Computed values

According to r2SCAN, the (010) surface plane of RbAgH2Br4 in I222 (8.1 Å slab) (remark: doubtful: the cells may differ in a second way, such as a distortion that only some of them made, so their differences needn't come from the stated change) has a surface energy γ of 0.07 J m⁻².